Simulation summary

We ran SevenNet-0 (machine-learned potential) on a neutral B vacancy in hexagonal ScBC (space group P6$_3$/mmc, hexagonal) (24-atom simulation cell, with respect to the elemental phases) and found that its energy of formation is 1.24 eV.
We ran PBE0+D3(BJ)-ATM on a two-dimensional structure of rhombohedral GaS (space group R$\bar{3}$m, rhombohedral) (1L) and found that its electron affinity is 3.01 eV.